First-principles data

crystal; case; functional; remark; result
antipolar orthorhombic (Pbca) Hf0.25Zr0.75O2 with uncompensated vacancies on 1.56% of the O sites; stress-free, one quasi-random Zr24Hf8O63 cell; r2SCAN+rVV10; not checked against measurements; energy relative to the polar Pca21 phase -16.2 meV per formula unit
amorphous oxide with a metal composition of In:Ga:Zn = 3:1:1; "O vacancy (charge +1; the missing O was bonded to 3 In; nearest metals In at 2.1 Å, In at 2.1 Å, In at 2.1 Å, Ga at 3.5 Å and In at 3.8 Å)"; LAK on r2SCAN geometries; "not checked against measurements; a learned potential made the glass; this form is never the stable one in HSE06"; "standard deviation of the whole ESR pattern from In, Ga and H hyperfine splittings 144.2 mT; standard deviation of the whole ESR pattern from In, Ga and H hyperfine splittings (without the nucleus that adds most) 82.9 mT; participation ratio of the spin (as a share of a cell of about 170 atoms) 0.074"
low quartz (SiO2); pair made of a H interstitial and C replacing O, charge 0, spin 1/2, about C1 symmetry, nucleus: O with 2 Si at 1.61 to 1.62 Å, 2.79 Å from the atom with the most spin; r2SCAN on HSE06 geometries; in a test radical the isotropic part was over 25% off the all-electron value; "isotropic ¹⁷O hyperfine coupling a -3.91 MHz; axial ¹⁷O hyperfine coupling b (A∥ = a + 2b) -4.05 MHz"
coincidence interface of Rh(111) with Si-terminated 3C-SiC(111); domain-matched at 4:3 surface unit cells, 30° twist, SiC carrying strains of 0.7% and 0.7%; r2SCAN; "not checked against measurements; an idealized interface"; work of cleaving inside the Rh, leaving its interfacial layer attached 3.78 J/m²
amorphous Si3N4, surface groups: 4.3 NH2/nm² + 4.3 NH/nm²; "reaction N-H* + MoO2Cl2 → N-MoO2Cl* + HCl at a full inhibitor layer of acetylacetone (enol) (bound by Hacac + NH2* → C5H7O2* + NH3; 3.4 per nm²), less one molecule per cell,, 1.16 nm² supercell, gas pressure 10 Pa"; transition-state theory on ωB97M-V//r2SCAN+rVV10; "not checked against measurements; its edge-sharing tetrahedra may be unusually reactive; one patch of a glass that a learned potential made; the slab has a lower form; with estimated vibrations"; "Arrhenius activation energy of the reaction from the adsorbed state (400 °C) 1.13 eV; log10 of the rate constant of the reaction from the adsorbed state in s⁻¹ (400 °C) 4.8; log10 of the reverse rate constant in s⁻¹ (400 °C) 11.4; log10 of the reaction probability per collision (400 °C) -6.0"
cyclo-CH2CH2CH2CHCH adsorption structure on Al3Sc(111) with Al/Sc surface termination; -; rev-vdW-DF2; -; "zero-point energy change on adsorption 0 eV; net Bader charge on the adsorbate -1.42 e; work function change on adsorption (one adsorbate per 1.16 nm²) -0.48 eV; highest harmonic wavenumber of the adsorbate 2993 cm-1"
adsorbed C atom on Ir(111); -; rev-vdW-DF2; this method missed its lab check; formation energy (against CH4(g) and H2(g)) 1.38 eV
amorphous Al2O3 surface with an OH density of 7.2 nm⁻²; reaction Si(nPr)Cl3 → Si(nPr)Cl2* + Cl* (Si(nPr)Cl3 = trichloro(propyl)silane), 1.11 nm² supercell, gas pressure 10 Pa; transition-state theory on r2SCAN+rVV10; "this method missed its lab check on sticking probabilities; includes a surface proton's move; one patch of a glass that a learned potential made; the slab has a lower form; with estimated vibrations"; "log10 of the prefactor of the reaction from the adsorbed state in s⁻¹ (250 °C) 12.5; log10 of the rate constant of the reaction from the adsorbed state in s⁻¹ (250 °C) 4.3"